First-principles data

Calculations on polar orthorhombic Hf0.5Zr0.5O2 (space group Pca2_1) with 6.25% of the cations replaced by Y and 3.12% of the anions replaced by Cl (stress-free, one quasi-random Hf15Zr15Y2O62Cl2 cell) with r2SCAN (remark: not checked against measurements) yield an a-axis lattice parameter of 5.314 Å, a lattice parameter b of 5.105 Å and a cell length c of 5.120 Å.
Calculations on layered hexagonal (held flat) GaN with Mg on 12.5% of the cation sites and Ge on 12.5% of the cation sites (stress-free, one quasi-random Ga36Mg6Ge6N48 cell) with r2SCAN (remark: not checked against measurements) yield an a-axis lattice parameter of 3.333 Å and a cell length c of 4.638 Å.
Calculations on a perovskite BaTiO3 supercell of 8 formula units with 1 Ti replaced by Al and 1 H added interstitially (lowest arrangement found, stress-free, space group P1, pseudocubic axes a ≤ b ≤ c) with PBEsol (remark: not checked against measurements) yield a cell length a of 3.940 Å, a b of 4.003 Å, a unit-cell dimension c of 4.016 Å, a V/f.u. of 63.35 Å3, a mean bridging-anion bond angle between neighbouring octahedra of 173.6 ° and a largest cell-angle deviation Δθ_max from 90° of 0.3 °.
Calculations on ZrO2 (polar orthorhombic, No. 29) doped with La and V on 3.12% and 3.12% of the cation sites respectively (stress-free, one quasi-random Zr30LaVO64 cell) with r2SCAN (remark: not checked against measurements) yield an a-axis lattice parameter of 5.327 Å, a lattice parameter b of 5.086 Å and a cell length c of 5.115 Å.
Calculations on (In, Ta) co-doped CaTiO3 perovskite (1 In and 1 Ta on Ti sites per 8 f.u.) (lowest arrangement found, stress-free, space group P1, pseudocubic axes a ≤ b ≤ c) with LDA (remark: not checked against measurements) yield a cell length a of 3.795 Å, a b of 3.812 Å, a unit-cell dimension c of 3.819 Å, a V/f.u. of 55.23 Å3, a mean bridging-anion bond angle between neighbouring octahedra of 150.6 ° and a largest cell-angle deviation Δθ_max from 90° of 1.6 °.
Calculations on the anatase polymorph of TiO2 with 1 Nd and 1 Ta incorporated substitutionally at Ti sites for every 16 formula units (lowest arrangement found, stress-free, space group P1, the ideal anatase cell's axes a ≤ b) with PBEsol (remark: not checked against measurements) yield a cell length a of 3.778 Å, a b of 3.803 Å, a unit-cell dimension c of 9.936 Å, a V/f.u. of 35.69 Å3 and a largest cell-angle deviation Δθ_max from 90° of 0.6 °.
With LDA, we obtain for anatase TiO2 with 1 Er for Ti and 1 Ta for Ti in 16 formula units (lowest arrangement found, stress-free, space group P1, the ideal anatase cell's axes a ≤ b) (remark: not checked against measurements) a cell length a of 3.769 Å, a b of 3.773 Å, a unit-cell dimension c of 9.643 Å, a V/f.u. of 34.28 Å3 and a largest cell-angle deviation Δθ_max from 90° of 0.1 °.
With r²SCAN+rVV10, we obtain for zinc blende GaN with Li on 4.17% of the cation sites and P on 4.17% of the cation sites (stress-free, one quasi-random Ga44Li2P2N48 cell) (remark: not checked against measurements) an a-axis lattice parameter of 4.473 Å.
Calculations on zinc-blende-type AlN alloyed with In and La at cation fractions of 16.7% and 16.7%, respectively (stress-free, one quasi-random Al32In8La8N48 cell) with r²SCAN+rVV10 (remark: not checked against measurements) yield an a-axis lattice parameter of 4.654 Å.
Calculations on layered hexagonal AlN doped with 8.33 cat% Y, held flat (clamped to the wurtzite phase's (0001) plane at 0% biaxial strain, one quasi-random Al44Y4N48 cell) with PBEsol (remark: not checked against measurements) yield an a-axis lattice parameter of 3.174 Å and a cell length c of 4.505 Å.
Calculations on wurtzite ZnO co-doped with Na (8.33% of cation sites) and B (8.33% of cation sites) (stress-free, one quasi-random Zn40Na4B4O48 cell) with r2SCAN (remark: not checked against measurements) yield an a-axis lattice parameter of 3.244 Å and a cell length c of 5.132 Å.
With PBEsol, we obtain for Hf0.5Zr0.5O2 (polar orthorhombic, No. 29) doped with Ca and Ta on 3.12% and 6.25% of the cation sites respectively (stress-free, one quasi-random Zr15Hf14Ta2CaO64 cell) (remark: not checked against measurements) an a-axis lattice parameter of 5.244 Å, a lattice parameter b of 5.032 Å and a cell length c of 5.058 Å.
Calculations on polar orthorhombic (Pca21) ZrO2 with Ba on 3.12% of the cation sites and Mo on 3.12% of the cation sites (stress-free, one quasi-random Zr30BaMoO64 cell) with r²SCAN+rVV10 (remark: not checked against measurements) yield an a-axis lattice parameter of 5.297 Å, a lattice parameter b of 5.085 Å and a cell length c of 5.111 Å.
Calculations on ZrN [Fm-3m] (under a constant hydrostatic pressure of 4 GPa) with RPBE yield an a-axis length of 4.594 Å. In the lab, ZrN (NaCl type, Fm-3m) at ambient pressure shows a = 4.56 Å.
Calculations on zinc-blende-type ZnO alloyed with Li and Y at cation fractions of 4.17% and 4.17%, respectively (stress-free, one quasi-random Zn44Li2Y2O48 cell) with r²SCAN+rVV10 (remark: not checked against measurements) yield an a-axis lattice parameter of 4.559 Å.
With r²SCAN+rVV10, we obtain for (La, Na) co-doped CaTiO3 perovskite (1 La and 1 Na on Ca sites per 8 f.u.) (lowest arrangement found, stress-free, space group Pm, pseudocubic axes a ≤ b ≤ c) (remark: not checked against measurements) a cell length a of 3.818 Å, a b of 3.821 Å, a unit-cell dimension c of 3.831 Å and a V/f.u. of 55.88 Å3.
Calculations on vacancy-compensated Lu-doped Pca2₁ HfO2, Lu on 6.25% of cation sites and vacancies on 1.56% of O sites ((001) film at +2% biaxial strain, one quasi-random Hf30Lu2O63 cell) with PBEsol (remark: not checked against measurements) yield an a-axis lattice parameter of 5.340 Å, a lattice parameter b of 5.129 Å and a cell length c of 5.005 Å.
With r2SCAN, we obtain for Co-doped zinc-blende ZnO (16.7% of cations replaced) (stress-free, one quasi-random Zn40Co8O48 cell) (remark: not checked against measurements; an electronic state is unsure) an a-axis lattice parameter of 4.552 Å.
With PBEsol, we obtain for halite-structured AlN with a cation-site Ca occupancy of 12.5% and compensating nitrogen vacancies making up 4.17% of the N sublattice (stress-free, one quasi-random Al42Ca6N46 cell) (remark: not checked against measurements) an a-axis lattice parameter of 4.172 Å.
With r2SCAN, we obtain for polar orthorhombic ZrO2 (space group Pca2_1) with 3.12% of the cations replaced by La and 1.56% of the anions replaced by H (stress-free, one quasi-random Zr31LaO63H cell) (remark: not checked against measurements) an a-axis lattice parameter of 5.298 Å, a lattice parameter b of 5.089 Å and a cell length c of 5.116 Å.
Calculations on polar orthorhombic ZrO2 (Pca2₁) with C on 1.56% of anion sites, charge-compensated by vacancies on 1.56% of O sites (stress-free, Zr32CO62 cell) with PBEsol (remark: not checked against measurements) yield an a-axis lattice parameter of 5.234 Å, a lattice parameter b of 5.071 Å and a cell length c of 5.092 Å.